Computed values

crystal & system & method & remark & quadrupole coupling C_Q of ¹⁷O [MHz] \\
\hline
amorphous InGaZnO4 (cooled at 3 K/ps) & O atom (bonded to 1 In and 2 Ga at 1.85 to 2.19 Å) (the higher in coupling of 2 such), defect-free, quenched sample 5 & r²SCAN with semicore states & such values missed their lab check; a learned potential made the glass & 5.70 \\